Computed values

* Ga-Zn-O in the amorphous phase (Ga:Zn at. ratio 1:2), Zn atom (bonded to 4 O; 3.38 Å from the defect) at interstitial H (charge -1; as a hydroxyl; nearest metals Zn at 2.2 Å, Zn at 2.4 Å, Zn at 2.5 Å, Zn at 2.6 Å and Zn at 2.7 Å): LAK on r²SCAN geometries (remark: such values missed their lab check; a learned potential made the glass; metals trap two of the electrons, and in HSE06 such forms are almost never as stable as charge +1; includes a lasting rearrangement of the glass) QCC C_Q for Zn-67 28.8 MHz